Calculated properties

Task: estimate the MACE-MPA-0 (machine-learned potential) result for a neutral S-on-Pb antisite (next to 6 Se) in Pb6SSe4Te (P1) (36-atom cell, from the pure elements).
Answer: defect formation energy 2.14 eV

Q: What does MS1 give for the (010) surface of GeSiN2O (Cc) (8.5 Å film)?
A: The ionization energy is 6.65 eV.

Task: estimate the r2SCAN meta-GGA result for a neutral Se-site vacancy in Fe₂Cu₂Ba₃O₅Se₂ (I4/mmm) (28-site supercell) (remark: not the ground state).
Answer: density of states within about 0.4 eV of the Fermi level 0.335 states/eV per atom, spin polarisation near the Fermi level -41.39 %, net spin moment of the cell 19.18 μB and largest spin moment on one atom 3.862 μB

Task: estimate the DFT-LDA result for GdKS₂ (R-3m).
Answer: largest spin moment on one atom 7.085 μB